DFT results

crystal & space group & system & theory & remark & result \\
\hline
Tl₂ScAlF₈ & I4/mmm & - & SevenNet-0 (machine-learned potential) & - & maximum zone-centre phonon frequency ω_max of the modelled cell 619.6 1/cm \\
Ge2N2O & Cmc21 & - & r2SCAN & - & maximum zone-centre phonon frequency ω_max of the modelled cell 912.9 1/cm \\
ordered Si₀.₇₅Ge₀.₂₅ & P-4m2 & - & MACE-MPA-0 (machine-learned potential) & - & maximum zone-centre phonon frequency ω_max of the modelled cell 396.9 1/cm; mixing energy relative to Ge and Si in the Fd-3m structure 13.41 meV/atom \\
Ga6Te3Se2S & - & sheet & PET-OMAD-S (machine-learned potential) & - & maximum zone-centre phonon frequency ω_max of the modelled cell 293.5 1/cm \\
Pb6Zn2Se3Te5 & Amm2 & - & GFN1-xTB (tight binding) & - & maximum zone-centre phonon frequency ω_max of the modelled cell 172.1 1/cm \\
TeSe & P2 & - & PET-OMAD-S+D3(BJ) (machine-learned potential) & doubtful: it relaxed to a cell whose proportions differ from the given one's by over 8% & maximum zone-centre phonon frequency ω_max of the modelled cell 182.6 1/cm; mixing energy relative to Te and Se in the P3121 structure 14.70 meV/atom \\
Ag₄SO & P-43m & - & r²SCAN+D3(BJ)-ATM & - & maximum zone-centre phonon frequency ω_max of the modelled cell 521.3 1/cm; mixing enthalpy with respect to Pn-3m Ag₂O and Pn-3m Ag₂S -16.00 meV/atom \\
ordered Cs₀.₅Rb₀.₅Cl & P4/mmm & - & vdW-DF-cx & - & maximum zone-centre phonon frequency ω_max of the modelled cell 151.8 1/cm; mixing enthalpy with respect to Pm-3m RbCl and Pm-3m CsCl 10.17 meV/atom \\
W₂CrMoO₁₂ & Amm2 & - & PET-MAD-S 1.6 (machine-learned potential) & - & maximum zone-centre phonon frequency ω_max of the modelled cell 1062 1/cm \\
ordered Sn₀.₁₂₅Si₀.₈₇₅ & P-43m & - & PET-OMAD-S (machine-learned potential) & - & maximum zone-centre phonon frequency ω_max of the modelled cell 475.8 1/cm; mixing energy relative to Si and Sn in the Fd-3m structure 69.53 meV/atom \\
ordered Al₀.₅Ga₀.₅P & P-4m2 & - & r2SCAN & - & maximum zone-centre phonon frequency ω_max of the modelled cell 438.1 1/cm; mixing enthalpy with respect to F-43m AlP and F-43m GaP 3.513 meV/atom \\
Mo3WO12 & Im-3m & - & PBE & - & maximum zone-centre phonon frequency ω_max of the modelled cell 971.2 1/cm \\
AlB₃N₄ & - & free-standing 2D crystal & revPBE & - & maximum zone-centre phonon frequency ω_max of the modelled cell 1274 1/cm \\
ordered Cs₀.₇₅K₀.₂₅F & Pm-3m & - & r2SCAN & - & maximum zone-centre phonon frequency ω_max of the modelled cell 167.8 1/cm \\
Sn₂SiGeO₈ & I-4 & - & rigid-ion Morse (force field) & - & maximum zone-centre phonon frequency ω_max of the modelled cell 884.4 1/cm; mixing enthalpy with respect to I41/a SnGeO₄ and I41/a SnSiO₄ 3.608 meV/atom \\
Ga₄P₂SbAs & I-4 & - & r²SCAN+D3(BJ)-ATM & - & maximum zone-centre phonon frequency ω_max of the modelled cell 366.2 1/cm; mixing enthalpy with respect to I-42d Ga₂PAs and I-42d Ga₂PSb 13.28 meV/atom \\
Ga2AlInAs2Bi2 & Pm & - & PBE+D3 & - & maximum zone-centre phonon frequency ω_max of the modelled cell 308.9 1/cm \\
KInSe₂ & I-42d & - & MACE-MPA-0 (machine-learned potential) & - & maximum zone-centre phonon frequency ω_max of the modelled cell 206.2 1/cm \\
Ca₄Ti₂SiGeO₁₂ & I4/mmm & - & PBEsol & - & maximum zone-centre phonon frequency ω_max of the modelled cell 933.2 1/cm \\
ordered Zn₀.₅Cd₀.₅Te & P-4m2 & - & Stillinger-Weber (force field) & - & maximum zone-centre phonon frequency ω_max of the modelled cell 261.6 1/cm; mixing enthalpy with respect to F-43m CdTe and F-43m ZnTe 10.39 meV/atom \\
K₂TaNbO₆ & I4mm & - & PBEsol & - & maximum zone-centre phonon frequency ω_max of the modelled cell 901.0 1/cm \\
AgPb₃ & Fm-3m & - & SevenNet-l3i5 (machine-learned potential) & - & maximum zone-centre phonon frequency ω_max of the modelled cell 60.62 1/cm \\
LiGaS₂ & C2 & - & PBE+D3(BJ) & - & maximum zone-centre phonon frequency ω_max of the modelled cell 492.2 1/cm \\
NaAg₃Sb₄Se₇S & R3m & - & PET-OMat-S (machine-learned potential) & - & maximum zone-centre phonon frequency ω_max of the modelled cell 175.6 1/cm; mixing enthalpy with respect to R3m Ag₄Sb₄Se₇S and R3m Na₄Sb₄Se₇S 9.382 meV/atom \\
SrCaZrTiO₆ & I-4 & - & PBE & - & maximum zone-centre phonon frequency ω_max of the modelled cell 783.9 1/cm \\
Hg4Te3Se & P-43m & - & PET-OMAD-S (machine-learned potential) & - & maximum zone-centre phonon frequency ω_max of the modelled cell 148.6 1/cm; mixing enthalpy with respect to F-43m HgTe and F-43m HgSe 6.637 meV/atom \\
BP & - & free-standing 2D crystal & MACE-MPA-0 (machine-learned potential) & - & maximum zone-centre phonon frequency ω_max of the modelled cell 748.9 1/cm \\
Sn₃PbSeS₃ & P4/mmm & - & PBE & - & maximum zone-centre phonon frequency ω_max of the modelled cell 128.0 1/cm \\
zinc-blende AlAs & F-43m & - & PBEsol & - & maximum zone-centre phonon frequency ω_max of the modelled cell 383.2 1/cm \\
Sc₃BTl & Pm-3m & - & LDA & doubtful: differences from other cells or methods may come from unequal k-meshes, smearings or other settings & maximum zone-centre phonon frequency ω_max of the modelled cell 528.8 1/cm \\
Tl₃AsSeS₂ & Cm & - & r2SCAN & - & maximum zone-centre phonon frequency ω_max of the modelled cell 349.9 1/cm \\
Cd₃TeS₂ & Cmc2₁ & - & PBEsol & - & maximum zone-centre phonon frequency ω_max of the modelled cell 283.4 1/cm; mixing enthalpy with respect to P63mc CdS and P63mc CdTe 14.05 meV/atom \\